With r²SCAN, we obtain for nickel orthotellurate (Ni$_{3}$TeO$_{6}$) (space group R3) (-3% (0001) biaxial strain) a strain normal to the (0001) plane of 2.835 %. Calculations on HfSiC2 (space group P63mc) (+0.8% biaxial strain in the (0001) plane) with GGA-PBE yield a strain normal to the (0001) plane of -0.415 %.